Calculated properties

IrAl [No. 221], I interstitial migration / r²SCAN+rVV10 on rescaled r²SCAN geometries (remark: not checked against measurements; the real crystal is probably full of vacancies, unlike this ideal one; the small cell strains the interstitial, raising its energy; the small cell strains the saddle, raising its energy) / classical energy barrier to three-dimensional migration (no ZPE): 1.26 eV / 3D diffusion barrier with r2SCAN zero-point correction: 1.25 eV
CoSi2 [No. 225], H interstitial migration / PBEsol on rescaled r²SCAN geometries (remark: not checked against measurements) / classical energy barrier to three-dimensional migration (no ZPE): 0.28 eV / 3D diffusion barrier with r2SCAN zero-point correction: 0.24 eV
NiSi2 [No. 225], H interstitial migration / r²SCAN+rVV10 on rescaled r²SCAN geometries (remark: not checked against measurements; reaching this path from the most stable site may cost more) / classical energy barrier to three-dimensional migration (no ZPE): 0.26 eV / 3D diffusion barrier with r2SCAN zero-point correction: 0.26 eV
VSi2 [P6222], C migration by the interstitial mechanism / PBEsol on rescaled r²SCAN geometries (remark: not checked against measurements; reaching this path from the most stable site may cost more) / classical energy barrier to three-dimensional migration (no ZPE): 1.33 eV / 3D diffusion barrier with r2SCAN zero-point correction: 1.31 eV
HfN [No. 225], C interstitial migration, resting state: C_N + kicked-out N / r2SCAN meta-GGA (remark: not checked against measurements; reaching this path from the most stable site may cost more) / classical energy barrier to three-dimensional migration (no ZPE): 2.48 eV / ZPE-corrected migration barrier for 3D diffusion: 2.46 eV
IrSi [No. 62], Br interstitial migration, resting state: Br_Si + kicked-out Si / r2SCAN meta-GGA (remark: not checked against measurements; the lowest interstitial has a host atom off its site, which may take a high barrier to reach; the small cell strains the interstitial, raising its energy; the small cell strains the saddle, raising its energy) / classical energy barrier to three-dimensional migration (no ZPE): 1.65 eV / ZPE-corrected migration barrier for 3D diffusion: 1.64 eV
Ti5Si3 [No. 193], N interstitial migration / r2SCAN meta-GGA (remark: not checked against measurements) / classical energy barrier to three-dimensional migration (no ZPE): 4.48 eV / ZPE-corrected migration barrier for 3D diffusion: 4.47 eV
PtAl2 [Fm-3m], Br migration by the interstitial mechanism, at rest Br takes a site of Pt and pushes that atom out / RPBE on rescaled r²SCAN geometries (remark: not checked against measurements; the lowest interstitial has a host atom off its site, which may take a high barrier to reach; in the undisturbed crystal it would dissolve less, bind to vacancies much more strongly and perhaps move faster; reaching this path from the most stable site may cost more) / classical energy barrier to three-dimensional migration (no ZPE): 2.28 eV / 3D diffusion barrier with r2SCAN zero-point correction: 2.28 eV